First-principles data

Cd3Mg2SSe4 in Imm2 was studied in r²SCAN (remark: without LO-TO splitting), where its highest phonon wavenumber at q = 0 (without LO–TO splitting) equals 308 cm^-1.
NiTi3S6 in R-3 was studied in rSCAN, where its electronic density of states near the Fermi level (within about 0.2 eV) equals 0.314 states/eV per atom.
HgSn2CdSe4 in P2/m (on the lattice of MgSn2HgSe4) was studied in r²SCAN, where its electronic density of states near the Fermi level (within about 0.2 eV) equals 0.241 states/eV per atom.
Within MACE-MPA-0 (machine-learned potential), NiCoCr6Mo2Nb2 in P2/m (remark: without LO-TO splitting) is found to have a highest phonon wavenumber at q = 0 (without LO–TO splitting) of 254 cm^-1.
Al2Ga2NAs3 in P-4m2 (+1.5% biaxial strain in the (001) plane) was studied in N12-SX, where its theoretical band-gap energy equals 1.41 eV.
Hf2S in P63/mmc (-1.6% uniaxial strain along [1-100]) was studied in HSE (remark: doubtful), where its electronic density of states near the Fermi level (within about 0.2 eV) equals 0.349 states/eV per atom.
Within GGA-PBEsol, K2NiF4-type Ca2GeO4 (+1.5% biaxial strain in the (100) plane, other dimensions held) is found to have a theoretical band-gap energy of 2.93 eV.
Mg3BN3 in P4/mmm was studied in HSE12s, where its theoretical smallest direct gap equals 1.626 eV.